Computed values

Compound & Symmetry & Method & 4s orbital population per Ga atom (occupied states) & Normalized first moment of the occupied Ga 4s projected density of states about EF [eV] & 4p orbital population per Ga atom (occupied states) & Normalized first moment of the occupied Ga 4p projected density of states about EF [eV] \\
\hline
monoclinic Ca₂Au₂InGa₃ & Cm & r2SCAN & 1.3 & -6.40 & 2.6 & -2.96 \\